When ordered Zr0.8Ti0.2O (#12) is calculated with SevenNet-0 (machine-learned potential), the formation enthalpy is -2.5 eV per atom.
When Ca1 N1 Rh1 (#131) is calculated with r2SCAN, the formation enthalpy is -0.7 eV per atom.
We ran r2SCAN on Cu1 F1 S1 (#12) (remark: doubtful: it includes the strain energy of another functional's geometry) and found that its formation enthalpy is -0.8 eV per atom.
We ran mBEEF on K4 S4 Th1 (#12) (remark: doubtful: it includes the strain energy of another functional's geometry) and found that its formation enthalpy is -1.6 eV per atom.
We ran PBEsol on ordered Hf0.25Zr0.25Ti0.5O2 (#111) and found that its formation enthalpy is -3.3 eV per atom.
When Ca2 Nb1 O6 Sc1 (#225) is calculated with SevenNet-l3i5 (machine-learned potential), the formation enthalpy is -3.0 eV per atom.
We ran r2SCAN+rVV10 on Ag2 Ni1 Sn4 (#12) and found that its formation enthalpy is 0.0 eV per atom.
When Hf4Ru5Li (P4/mmm) is calculated with r2SCAN+SOC, the formation enthalpy is -0.6 eV per atom.